Calculated properties

We ran DFT (PBEsol) on the band of the rock of CH3 bonded to Si (the highest in wavenumber of 3 such; 3 modes per cell) at the reacting site after the step Hf-O-H* + SiMe3(NMe2) → Hf-O-SiMe3* + HNMe2 (earlier: HfCl4 binds at O-H and loses Cl as HCl, then H2O replaces the grafted group's Cl with OH, releasing HCl (three times)) on α-cristobalite SiO2(101) with 4.9 single silanols per nm² (1.6 nm² cell) (remark: not checked against measurements; another conformer than in r2SCAN+rVV10; a dipole slope is far from the other methods'; the product may have lower forms; rough, from few k-points) and found that its infrared intensity per cell, sum of the two in-plane polarizations is 360 km/mol.